{"compound": "FeIr2Ge", "space_group": "Fm-3m, cubic", "method": "RPA@PBEsol", "remark": "doubtful: it includes the strain energy of another functional's geometry", "formation enthalpy [eV/atom]": -0.09}
{"compound": "Hf2Ir2Co2InSn", "space_group": "P-4m2, tetragonal", "method": "DFT-PBEsol", "formation enthalpy [eV/atom]": -0.44}
{"compound": "Hg5ZnS4Te2", "space_group": "P3m1", "method": "DFT (LDA)", "formation enthalpy [eV/atom]": -0.27}
{"compound": "Ni2BiSbO8", "space_group": "Imm2, orthorhombic", "method": "DFT (LDA)", "remark": "doubtful: it includes the strain energy of another functional's geometry", "formation enthalpy [eV/atom]": -1.01}
{"compound": "W4Se5O3", "space_group": "Cm, monoclinic", "method": "DFT (LDA)", "remark": "doubtful: it includes the strain energy of another functional's geometry", "formation enthalpy [eV/atom]": -1.15}
{"compound": "Cd5Hg3S8", "space_group": "P3m1, trigonal", "system": "P3m1-type order, 38% pairs of dissimilar atoms", "method": "PET-OMat-S (machine-learned potential)", "formation enthalpy [eV/atom]": -0.45}
{"compound": "Ta3PdSi3", "space_group": "C2/m, monoclinic", "method": "DFT-r2SCAN", "formation enthalpy [eV/atom]": -0.47}
{"compound": "HfMo3C2N2", "space_group": "R-3m", "method": "PET-OMat-S (machine-learned potential)", "formation enthalpy [eV/atom]": -0.32}
{"compound": "Ga6AlBN4As4", "space_group": "P1, triclinic", "method": "PET-OMat-S+D3(BJ) (machine-learned potential)", "formation enthalpy [eV/atom]": -0.21}
{"compound": "LaVNO", "space_group": "P4/mmm, tetragonal", "method": "DFT-HSE06", "formation enthalpy [eV/atom]": -1.78}
{"compound": "LaIr3Ni2", "space_group": "P6/mmm, hexagonal", "method": "DFT-HSE06", "remark": "doubtful: it includes the strain energy of another functional's geometry", "formation enthalpy [eV/atom]": -0.43}
{"compound": "TaPd8", "space_group": "I4/mmm, tetragonal", "method": "AM05", "formation enthalpy [eV/atom]": -0.34}